1. Ba3IrC3N3 [P63/m], (0001) face, film 8.6 angstroms in thickness: DFT-LDA (remark: doubtful: it includes the strain energy of another functional's geometry) surface energy 0.8 J m⁻²
2. LaZn4 [Cmcm], (110) face, film 10.6 angstroms in thickness: HSE06 hybrid DFT calculated band gap 0.0 eV
3. HfSc3Zn2Al6 [R3m]: HSE06 hybrid DFT density of states within about 0.4 eV of the Fermi energy 0.475 states/eV per atom
4. NaZnSeH [R-3m], neutral selenium-site vacancy (V_Se), 32-atom simulation cell, with respect to the elemental phases: HSE06 hybrid DFT (remark: doubtful: it includes the strain energy of another functional's geometry) defect formation enthalpy ΔH_f 3.8 eV